Simulation summary

* Gd3NbO7 [Cmcm, #63]: r2SCAN+rVV10 density 7.55 g/cm³, energy relative to the most stable decomposition products -10 meV per atom, E_coh 7.20 eV atom⁻¹